formula  system  theory  remark  ⁶⁷Zn quadrupolar coupling constant C_Q [MHz]  asymmetry η_Q of the quadrupole coupling tensor
amorphous InGaZnO4  Zn atom (bonded to 4 O; 3.66 Å from the defect) at interstitial H (charge -1; as a hydroxyl; nearest metals Zn at 2.1 Å, Ga at 2.4 Å, In at 2.5 Å, Zn at 2.6 Å and Zn at 2.7 Å)  r2SCAN meta-GGA  such values missed their lab check; a learned potential made the glass; metals trap two of the electrons, and in HSE06 such forms are almost never as stable as charge +1; includes a lasting rearrangement of the glass; the sign means little, as η is near 1  -17.5  0.94